Calculated properties

Interstitial Li in rock-salt PbSe (Fm-3m) was studied in HSE06 hybrid DFT (remark: a lower state may be missing; this method missed its lab check), where its maximum stable charge state equals 1 e and its lowest stable defect charge state equals 0.00 e.